DFT results

With SevenNet-0 (machine-learned potential), we obtain for InSn (space group Pm-3m, no. 221) a formation energy of 0.02 eV per atom.

With r2SCAN meta-GGA, we obtain for C7Hf2Ta4W (space group Cm, no. 8) a formation energy of -0.76 eV per atom.

Calculations on HfSi4Ti2Zr (space group Pmmm, no. 47) with DFT (PBEsol) yield a formation energy of -0.58 eV per atom.

With DFT (PBE), we obtain for N2TaZr (space group P-3m1, no. 164) (remark: doubtful: it includes the strain energy of another functional's geometry) a formation energy of -1.11 eV per atom.